Calculations on an O atom (bonded to 1 In, 1 Ga and 1 Zn at 1.83 to 2.05 Å) in amorphous In-Ga-Zn oxide (In:Ga:Zn = 2:1:3) (defect-free, quenched sample 2) with LAK on r²SCAN geometries (remark: such values missed their lab check; a learned potential made the glass; the sign means little, as η is near 1) yield a nuclear quadrupole coupling constant C_Q of ¹⁷O of 4.07 MHz.
With optB88-vdW//r²SCAN+rVV10, we obtain for the reaction [C2H5S]* + MoCl5 → Cl* + [C2H5S]MoCl4 at a full inhibitor layer of ethanethiol (bound by EtSH → C2H5S* + ½ H2; 5.9 per nm²) on bare Mo(110) surface (surface cell area 1.54 nm²) (remark: not checked against measurements; from a constrained structure, not a true saddle; the products lie above the transition state; the top may be a constrained point on the way into the layer) an E_TS relative to the separated reactants of -0.78 eV.
Calculations on an isolated pair of neutral Cr and Nb atoms (lowest electronic state found, head-on collision, by centre-of-mass energy) with scalar-relativistic LDA (remark: not checked against measurements) yield a minimum approach distance at an energy of 1 eV of 1.445 Å, a minimum approach distance at an energy of 3 eV of 1.408 Å, a minimum approach distance at an energy of 10 eV of 1.320 Å, a minimum approach distance at an energy of 30 eV of 1.183 Å, a minimum approach distance at an energy of 100 eV of 0.985 Å and a minimum approach distance at an energy of 300 eV of 0.793 Å.
With r²SCAN+rVV10, we obtain for amorphous Al2O3 with 14.4 HF nm⁻² adsorbed on the clean surface (1.11 nm² supercell) (remark: a rebuilt layer, which a real surface needn't reach; from a provisional projection; one patch of a glass that a learned potential made; the slab may be too thin) an initial-state average ICOHP of the back bonds to O left unbroken, for surface Al that gains 1 added F neighbors of -5.67 eV and a mean ICOHP of the intact Al–O back bonds after modification, for surface Al bonded to 1 added F of -5.63 eV.
Calculations on the reaction Al(C2H5)(EtCp)* → Al(EtCp)* + C2H5* on Al/Co-terminated CoAl(110) with r²SCAN+rVV10//rev-vdW-DF2 (remark: the same calculation in rev-vdW-DF2 missed its lab check; the program warned about an electronic state; the slab's lower magnetic state isn't used) yield an E_a from the adsorbed reactant of 1.27 eV.
With optB88-vdW//r²SCAN+rVV10, we obtain for the reaction HfCl4 → HfCl3* + Cl* at a full inhibitor layer of hexanethiol (bound by HexSH → C6H13S* + ½ H2; 6.1 per nm²), less one molecule per cell, on bare W(110) (1.48 nm² cell) (remark: not checked against measurements; the inhibitors move aside, over an unknown barrier; the reference layer relaxed to a lower form) a reaction energy from the separated reactants to the adsorbed products of -0.55 eV.
With B2GP-PLYP-D3(BJ)//ωB97X-D3(BJ), we obtain for the gas-phase dissociative ionization e⁻ + Mo(allyl)3 → Mo(allyl)2 + allyl⁺ + 2 e⁻ (remark: not checked against measurements; a ground state's spin is unsure) an E_th (thermochemical, 0 K) of 10.78 eV.
Calculations on gadolinium-doped tetragonal HfO2 (space group P42/nmc) with Gd on 6.25% of its cation sites and compensating vacancies on 1.56% of its O sites (in-plane cell vectors of the polar phase's (111) plane scaled by -1% biaxial strain, own orientation of lowest energy, one special quasi-random Hf30Gd2O63 cell) with r²SCAN+rVV10 (remark: the tetragonal cell is distorted, and is tetragonal only on average) yield a volume per cation site of 33.38 Å3 and an average in-plane stress (positive = tensile, negative = compressive) of -0.7 GPa.
With r²SCAN+rVV10, we obtain for HF on the bare NiAl(110) surface (molecular adsorption, coverage 1.08 nm⁻²) (remark: this method missed its lab check) an adsorption energy, defined as E(adsorbate/surface) − E(surface) − E(free adsorbate) of -0.27 eV.
With rev-vdW-DF2, we obtain for the reaction Co(EtCp)2(g) + Si2H6(g) → CoSi2(s) + 2 cyclo[C(CHCH3)CHCHCHCH](g) + 4 H2(g) (remark: this method missed its lab check, putting depositions too far uphill) a ZPE-uncorrected reaction energy (electronic energies only) of 0.12 eV, a free energy change of the reaction at 200 °C, 1 bar of each gas of -2.63 eV, a free energy change of the reaction at 300 °C, 1 bar of each gas of -3.11 eV and a free energy change of the reaction at 400 °C, 1 bar of each gas of -3.61 eV.
With r²SCAN+rVV10, we obtain for tricarbonyl(1,3-cyclohexadiene)ruthenium adsorbed on bare β-Mo2N(001) (molecular adsorption, coverage 0.69 nm⁻²) (remark: the surface is metastable, as it has a lower form; at best metastable, as a reacted form is lower in r2SCAN+rVV10) a shortest C(adsorbate)-Mo(surface) bond length of 2.16 Å, a shortest O(adsorbate)-Mo(surface) bond length of 2.13 Å, a largest Δd(C-O) on adsorption of 0.187 Å, a largest Δd(Ru-C) on adsorption of 0.100 Å and a largest Δr(C–C) upon adsorption of -0.026 Å.
With r²SCAN on r²SCAN+rVV10 geometries, we obtain for a C atom (bonded to 3 H and O) of intact adsorbed MeOH on dried non-crystalline SiO2 with strained, surface-exposed Si and free OH at an areal density of 1.4 nm⁻² (surface coverage 0.69 nm⁻²) (remark: one small patch, and a learned potential made the glass; the surface is metastable, as it has a lower form) a Bader effective charge of carbon in the ground state of 0.38 e, an atoms-in-molecules (AIM) charge on C with the core vacancy present and its charge counted of -0.60 e and a number of electrons gained by the adsorbate on core-hole formation from Bader analysis, which overestimates the charge transfer of 0.12.
With DLPNO-CCSD(T)/CBS//B3LYP-D4 plus ωB97M-V/SMD solvation, we obtain for the aqueous cleavage of the Si-C bond of Si(OH)3-CH2Cl (a cluster model of a low-k film, as made or after a plasma) by acid hydrolysis with H3O⁺ (3 further explicit waters, etchant at 1 mol/L, direct path with no adduct) (remark: this method missed its lab check; probably too high, as the hydronium must stay beside the bond) a reactant-complex free energy at 25 °C, referenced to the free reactants of 31.4 kJ mol⁻¹, a Gibbs energy of the transition state relative to the separated reactants (Si-O forms, Si-C breaks and 2 H transfers, 25 °C) of 206.8 kJ/mol and a free energy of the product complex with respect to the isolated reactants at 25 °C of -49.9 kJ mol⁻¹.
Calculations on interstitial oxygen in amorphous gallium zinc oxide (Ga:Zn = 5:1) (at a site where it rests at charge 0 as a peroxide ion, with O bonded to Ga at 1.87 Å, and O bonded to Ga at 1.87 Å, Ga at 2.11 Å) with HSE06 (relaxed in HSE06) (remark: a learned potential made the glass; not checked against measurements, and a related check on crystals missed; the RPA puts such levels lower in energy; one site in one model; includes a lasting rearrangement of the glass) yield a (0/2-) charge transition level below the CBM of 1.92 eV.
With LAK on r²SCAN geometries, we obtain for an O atom (bonded to 1 Ga and 2 Zn; to 1 In, 1 Ga and 2 Zn without the defect; 3.58 Å from the defect) at interstitial H (charge -1; as H on metal; nearest metals Zn at 1.7 Å, Zn at 1.8 Å, Ga at 3.0 Å, Ga at 3.0 Å and Zn at 3.2 Å) in non-crystalline InGaZnO4 (remark: such values missed their lab check; a learned potential made the glass; usually not the lowest form at this charge; the sign means little, as η is near 1) a nuclear quadrupole coupling constant C_Q of ¹⁷O of -2.31 MHz.
Calculations on an orthorhombic (Pca2_1) Hf0.5Zr0.5O2(001) ferroelectric capacitor with Mo(110) electrodes at zero bias (8 cation planes thick, ordered alloy, at +2% biaxial strain, bcc Mo strained to fit the film, abrupt single-domain model, polarization counted from cubic fluorite, at the interface that the polarization points away from) with r²SCAN+rVV10 (remark: not checked against measurements) yield a d_int (last cation plane of the film to first plane of the electrode) of 2.75 Å, an out-of-plane buckling of the electrode's atomic layer adjacent to the film of 0.28 Å, an electrode Bader charge (half nearest the interface) of 2.97 e/nm², an average Bader charge per O atom in the film's outermost O layer of -1.24 e and a furthest extent of the film's oxygen beyond its last cation layer towards the electrode of 1.47 Å.
Calculations on a (501) slab of Rh (Fm-3m, cubic) (unreconstructed (100) vicinal) with DFT-PBEsol (remark: not checked against measurements) yield a surface energy per unit area of 3.00 J m-2.
With RPBE on rescaled r²SCAN geometries, we obtain for a free-standing 1.81 nm thick (110) film of MoSi2 (I4/mmm) (8 atomic layers, with 5.6 H atoms/nm² adsorbed in an ordered layer on the top face) (remark: not checked against measurements) an energy of adsorption per hydrogen atom from 1/2 H2, negative when bound, neglecting zero-point vibrations of -0.13 eV.
With HSE06-D3(BJ)//r²SCAN+rVV10, we obtain for the reaction O-[C3H9Si]* + MoO2Cl2 → O-MoOCl2(O[C3H9Si])* at a full inhibitor layer of (dimethylamino)trimethylsilane (bound by SiMe3(NMe2) + H* → SiC3H9* + C2H7N; 3.4 per nm²) on amorphous TiO2 with 4.1×10¹⁴ OH/cm² (surface cell area 1.46 nm²) (remark: not checked against measurements; one patch of a glass that a learned potential made) an E_TS relative to the separated reactants of 0.72 eV, a surface reaction barrier starting from the adsorbed state of 1.34 eV and a reaction energy from the separated reactants to the adsorbed products of -0.64 eV.
Calculations on a surface Si atom (bonded to 3 Si, and to C and Al of the adsorbate; 0.4 Å below the adsorbate-free surface's top heavy atom) beside intact adsorbed AlHMe2 on pristine p(2×2)-reconstructed Si(100) with buckled dimers (surface coverage 0.85 nm⁻²) with r²SCAN ΔSCF on r²SCAN+rVV10 geometries (remark: its lab check passed, but had no case like this; at best metastable, as a reacted form is lower) yield a binding energy E_b of the silicon 2p3/2 level with respect to the vacuum level of the surface without adsorbates (calibrated to one measured line) of 105.05 eV, a Si 2p3/2 BE shift from the substrate signal of 0.81 eV, a Si 2p3/2 initial-state shift vs. the substrate line of 0.74 eV and a Si 2p3/2 core-level shift from the substrate line (final-state part only) of 0.07 eV.
With ωB97M-V//ωB97X-D3(BJ), we obtain for the gas-phase dissociation Ti(MeCp)Cl3⁻ → Ti(MeCp)Cl2 + Cl⁻ (remark: not checked against measurements) a ΔE of dissociation at 0 K of 2.20 eV.
Calculations on an O atom (bonded to 1 Ga and 2 Zn; to 1 Ga and 3 Zn without the defect; 2.98 Å from the defect) at interstitial H (charge +1; as a hydroxyl; nearest metals Zn at 2.4 Å, Ga at 2.5 Å, Zn at 2.6 Å, Zn at 2.8 Å and Zn at 2.9 Å) in amorphous 1:3:6 indium-gallium-zinc oxide with HSE06 on r²SCAN geometries (remark: such values missed their lab check; a learned potential made the glass) yield a nuclear quadrupole coupling constant C_Q of ¹⁷O of 3.99 MHz.
With r²SCAN+rVV10, we obtain for polar o-ZrO2 with 3.12% of the cations replaced by Ba and 1.56% of the O sites left vacant as compensation ((111) film, -1% biaxial strain, Zr31BaO63 SQS cell, homogeneous polarization switching via Pbcm with O crossing the cation planes) a transition-state volume per cation of 33.28 Å3 and a calculated band gap (at the transition state) of 3.96 eV.
With r²SCAN+rVV10, we obtain for Si2H6/H:4H-SiC(0001), with each top-layer Si bonded to a single H (molecular adsorption, coverage 1.02 nm⁻²) (remark: some Bader basins are ill defined) a sum of the net atomic Bader charges over the adsorbate of 0.00 e.
With DFT (r2SCAN), we obtain for an O atom (bonded to 1 In and 3 Zn; 3.94 Å from the defect) at interstitial H (charge -1; as a hydroxyl; nearest metals Zn at 2.3 Å, In at 2.5 Å, In at 2.8 Å, Zn at 2.8 Å and Ga at 3.1 Å) in amorphous 1:1:2 indium-gallium-zinc oxide (remark: such values missed their lab check; a learned potential made the glass; it may ionize in a larger cell; metals trap two of the electrons, and in HSE06 such forms are almost never as stable as charge +1; includes a lasting rearrangement of the glass) a nuclear quadrupole coupling constant C_Q of ¹⁷O of -2.88 MHz and a quadrupole asymmetry parameter η of 0.51.
With r²SCAN+rVV10, we obtain for a freestanding (100)-oriented nonpolar Pbcn ZrO2 thin film with a thickness of 6 cation layers (Miller indices referred to a 5.0 × 5.6 × 5.2 Å cell, clean surface) (remark: not checked against measurements; the Pbcn crystal isn't quite a minimum; it may have no barrier to the lower form; only metastable) a surface energy per unit area (mean of both faces) of 2.27 J m-2, a ΔE_tot w.r.t. the bulk P21/c phase of 829.5 meV per cation, a ΔE above the lowest-energy configuration found for the same film of 181 meV per cation and a magnitude of the vacuum potential step across the slab of 0.03 eV.
With HSE06 ΔSCF on r²SCAN geometries, we obtain for an O atom (neighbours Ga at 1.96 Å (which has 5 O), In at 2.07 Å (5 O), In at 2.12 Å (6 O); 3.97 Å from the defect) at an O vacancy (charge 0; the missing O was bonded to 2 Ga and 1 Zn; nearest metals Zn at 1.6 Å, Ga at 1.6 Å, Ga at 1.6 Å, Ga at 3.1 Å and Ga at 3.3 Å) in amorphous 1:2:1 indium-gallium-zinc oxide (remark: not checked against measurements; a learned potential made the glass) an O 1s XPS binding energy shift vs. the mean over O atoms in the defect-free film of -0.86 eV.
With r²SCAN ΔSCF on r²SCAN+rVV10 geometries, we obtain for a surface Si atom (bonded to 3 Ge, and to O of the adsorbate; level with the adsorbate-free surface's top heavy atom) beside reacted butanal (turned into C4H9O (with H from the slab, on Si)) on (2×1)-reconstructed Si0.5Ge0.5(100) with each dimer atom capped by a single H (surface coverage 0.82 nm⁻²) (remark: one random arrangement of the alloy; other products may be lower) a binding energy E_b of the silicon 2p3/2 level with respect to the vacuum level of the surface without adsorbates (calibrated to one measured line) of 104.75 eV, a Si 2p3/2 BE shift from the substrate signal of 0.79 eV, a Si 2p3/2 initial-state shift vs. the substrate line of 0.49 eV and a Si 2p3/2 core-level shift from the substrate line (final-state part only) of 0.30 eV.
With transition-state theory on optB88-vdW//r²SCAN+rVV10, we obtain for the reaction [C2HN3]H* + RuO4 → [C2HN3]ORuO2(OH)* at a full inhibitor layer of 1,2,4-triazole (bound by triazole → C2H2N3* + ½ H2; 5.4 per nm²) on bare Cu(111) surface (lateral cell area 1.48 nm², under 10 Pa of gas) (remark: not checked against measurements; from a constrained structure, not a true saddle; with estimated vibrations) a log10(k/s⁻¹) from the adsorbed state at 250 °C of -0.5.
Calculations on Ir(CO)3 adsorbed on Si-terminated IrSi(011) (axes b < a < c) with rev-vdW-DF2 yield a Bader net charge Q_ads of -0.95 e, a ΔΦ upon adsorption (1 adsorbate per 1.57 nm²) of 0.39 eV and a maximum harmonic vibrational wavenumber of the adsorbate of 2022 cm⁻¹.
With DFT (r2SCAN), we obtain for an O atom (bonded to 2 In, 1 Ga and 1 Zn; 3.39 Å from the defect) at interstitial H (charge -1; as H on metal; nearest metals Zn at 1.6 Å, In at 1.8 Å, In at 3.2 Å, In at 3.4 Å and Ga at 3.5 Å) in amorphous 2:1:1 indium-gallium-zinc oxide (remark: such values missed their lab check; a learned potential made the glass; usually not the lowest form at this charge; includes a lasting rearrangement of the glass) a nuclear quadrupole coupling constant C_Q of ¹⁷O of -2.64 MHz and a quadrupole asymmetry parameter η of 0.77.
With DFT (r2SCAN), we obtain for an added Li atom in a-SiN:H (H content 20 at.%) (0 charge state, average over supercells) (remark: not checked against measurements; the glass is a bond-switching model; charge or spin leaves the guest in some cells; the guest binds to a flaw of the glass in some cells) a barrier to diffuse 10 Å from its lowest-energy site of 1.16 eV.